Calculated properties

amorphous phase of In-Ga-Zn-O with 3:1:1 cation stoichiometry, In atom (bonded to 5 O at 2.04 to 2.29 Å), melt-quench model no. 8, without defects by LAK on r2SCAN geometries (remark: such values missed their lab check, which had only other elements; a learned potential made the glass) => C_Q (e²qQ/h) of ¹¹⁵In -192 MHz
amorphous phase of In-Ga-Zn-O with 5:1:3 cation stoichiometry, In atom (with a share of the trapped electrons; neighbours O at 2.07, 2.10, 2.26 and 2.29 Å; nearest metal In at 2.83 Å; 1.98 Å from the defect) at an O vacancy holding one H (charge -1; as H on metal; the missing O was bonded to 2 In and 2 Zn; nearest metals In at 1.7 Å, In at 2.0 Å, Zn at 2.3 Å, Zn at 2.9 Å and Ga at 3.6 Å) by LAK on r2SCAN geometries (remark: such values missed their lab check, which had only other elements; a learned potential made the glass; it may ionize in a larger cell; metals trap two of the electrons, and in HSE06 such forms are almost never as stable as charge +1) => C_Q (e²qQ/h) of ¹¹⁵In -282 MHz, electric field gradient asymmetry parameter 0.58
amorphous indium zinc oxide with an atomic In:Zn ratio of 1:2, In atom (bonded to 5 O and 1 H; to 6 O without the defect; 2.08 Å from the defect) at an O vacancy holding one H (charge +1; as H on metal; the missing O was bonded to 2 In and 2 Zn; nearest metals Zn at 2.0 Å, In at 2.1 Å, Zn at 2.1 Å, In at 2.5 Å and Zn at 2.9 Å) by HSE06 on r2SCAN geometries (remark: such values missed their lab check, which had only other elements; a learned potential made the glass) => C_Q (e²qQ/h) of ¹¹⁵In 155 MHz
amorphous indium zinc oxide with an atomic In:Zn ratio of 5:1, In atom (bonded to 6 O; 3.75 Å from the defect) at interstitial H (charge +1; as a hydroxyl; nearest metals Zn at 2.5 Å, Zn at 2.5 Å, In at 2.7 Å, In at 2.7 Å and In at 2.8 Å) by HSE06 on r2SCAN geometries (remark: such values missed their lab check, which had only other elements; a learned potential made the glass) => C_Q (e²qQ/h) of ¹¹⁵In 169 MHz
amorphous In-Zn oxide (In:Zn = 2:1), In atom (bonded to 6 O at 2.12 to 2.23 Å), defect-free, quenched sample 6 by LAK on r2SCAN geometries (remark: such values missed their lab check, which had only other elements; a learned potential made the glass) => C_Q (e²qQ/h) of ¹¹⁵In -109 MHz
amorphous phase of In-Ga-Zn-O with 3:2:1 cation stoichiometry, In atom (bonded to 4 O; to 6 O without the defect; 3.55 Å from the defect) at an O vacancy (charge +2; the missing O was bonded to 1 In and 2 Ga; nearest metals Ga at 1.9 Å, Ga at 2.1 Å, In at 2.1 Å, In at 3.3 Å and Ga at 3.5 Å) by HSE06 on r2SCAN geometries (remark: such values missed their lab check, which had only other elements; a learned potential made the glass; includes a lasting rearrangement of the glass; the sign means little, as η is near 1) => C_Q (e²qQ/h) of ¹¹⁵In -369 MHz
amorphous phase of In-Ga-Zn-O with 10:1:1 cation stoichiometry, In atom (bonded to 6 O at 2.07 to 2.56 Å), melt-quench model no. 5, without defects by LAK on r2SCAN geometries (remark: such values missed their lab check, which had only other elements; a learned potential made the glass) => C_Q (e²qQ/h) of ¹¹⁵In -197 MHz
amorphous indium gallium oxide with an atomic In:Ga ratio of 2:1, In atom (bonded to 6 O; 3.38 Å from the defect) at interstitial H (charge +1; as a hydroxyl; nearest metals Ga at 2.3 Å, In at 2.4 Å, Ga at 2.6 Å, In at 3.0 Å and In at 3.4 Å) by r²SCAN (remark: such values missed their lab check, which had only other elements; a learned potential made the glass) => C_Q (e²qQ/h) of ¹¹⁵In 339 MHz, electric field gradient asymmetry parameter 0.31
amorphous indium gallium oxide with an atomic In:Ga ratio of 3:1, In atom (bonded to 5 O; 3.88 Å from the defect) at interstitial H (charge -1; as a hydroxyl; nearest metals Ga at 2.4 Å, In at 2.4 Å, In at 2.5 Å, In at 2.7 Å and In at 3.5 Å) by HSE06 on r2SCAN geometries (remark: such values missed their lab check, which had only other elements; a learned potential made the glass; metals trap two of the electrons, and in HSE06 such forms are almost never as stable as charge +1; includes a lasting rearrangement of the glass) => C_Q (e²qQ/h) of ¹¹⁵In 324 MHz
amorphous In-Ga oxide (In:Ga = 1:5), In atom (with a share of the trapped electrons; neighbours O at 2.14, 2.17, 2.21 and 2.22 Å; nearest metal Ga at 2.75 Å; 3.59 Å from the defect) at an O vacancy holding one H (charge -1; as H on metal; the missing O was bonded to 1 In and 2 Ga; nearest metals In at 1.9 Å, Ga at 2.0 Å, Ga at 2.8 Å, Ga at 3.5 Å and Ga at 3.6 Å) by r²SCAN (remark: such values missed their lab check, which had only other elements; a learned potential made the glass; it may ionize in a larger cell; metals trap two of the electrons, and in HSE06 such forms are almost never as stable as charge +1) => C_Q (e²qQ/h) of ¹¹⁵In -299 MHz, electric field gradient asymmetry parameter 0.84
amorphous phase of In-Ga-Zn-O with 4:1:1 cation stoichiometry, In atom (bonded to 5 O at 2.05 to 2.24 Å), melt-quench model no. 7, without defects by LAK on r2SCAN geometries (remark: such values missed their lab check, which had only other elements; a learned potential made the glass) => C_Q (e²qQ/h) of ¹¹⁵In 109 MHz
amorphous phase of In-Ga-Zn-O with 2:1:3 cation stoichiometry, In atom (bonded to 5 O at 2.08 to 2.25 Å), melt-quench model no. 3, without defects by LAK on r2SCAN geometries (remark: such values missed their lab check, which had only other elements; a learned potential made the glass) => C_Q (e²qQ/h) of ¹¹⁵In 102 MHz
amorphous indium gallium oxide with an atomic In:Ga ratio of 1:1, In atom (bonded to 5 O at 2.01 to 2.51 Å), melt-quench model no. 6, without defects by r2SCAN with semicore states (remark: such values missed their lab check, which had only other elements; a learned potential made the glass) => C_Q (e²qQ/h) of ¹¹⁵In -274 MHz
amorphous phase of In-Ga-Zn-O with 1:1:4 cation stoichiometry, In atom (bonded to 5 O at 2.04 to 2.25 Å), melt-quench model no. 6, without defects by LAK on r2SCAN geometries (remark: such values missed their lab check, which had only other elements; a learned potential made the glass; the sign means little, as η is near 1) => C_Q (e²qQ/h) of ¹¹⁵In -266 MHz
amorphous phase of In-Ga-Zn-O with 1:3:6 cation stoichiometry, In atom (bonded to 5 O; 3.35 Å from the defect) at interstitial H (charge -1; as H on metal; nearest metals Zn at 1.6 Å, Zn at 1.8 Å, Zn at 2.6 Å, Ga at 2.9 Å and Ga at 3.4 Å) by HSE06 on r2SCAN geometries (remark: such values missed their lab check, which had only other elements; a learned potential made the glass; usually not the lowest form at this charge; includes a lasting rearrangement of the glass) => C_Q (e²qQ/h) of ¹¹⁵In 349 MHz
amorphous indium zinc oxide with an atomic In:Zn ratio of 1:5, In atom (bonded to 6 O; 3.25 Å from the defect) at interstitial H (charge -1; as H on metal; nearest metals Zn at 1.7 Å, Zn at 1.7 Å, Zn at 2.6 Å, In at 2.6 Å and In at 3.3 Å) by r²SCAN (remark: such values missed their lab check, which had only other elements; a learned potential made the glass; usually not the lowest form at this charge) => C_Q (e²qQ/h) of ¹¹⁵In 133 MHz, electric field gradient asymmetry parameter 0.56